Simulation summary

r2SCAN+rVV10 run on 180° domain boundary on (21-30) in wurtzite BeO, an IDB* broken by a kink at every 2.5 cells, which steps forward by shifting these kinks along, with both directions across the polar axis strained by -2% finished: mean Be bond length in the bulk-like region of a domain = 1.624 angstrom, ⟨d(Be)⟩ at the DW = 1.617 angstrom, mean bond length of Be at the moving wall's transition state = 1.614 angstrom